First-principles data

Sn3GeSSe7 in Cm, monoclinic, substitutional phosphorus impurity at the selenium site (PSe) (site 6 of 7), 1 in 21 by rVV10 → calculated ε(lowest unoccupied) − ε(highest occupied) 0.000 eV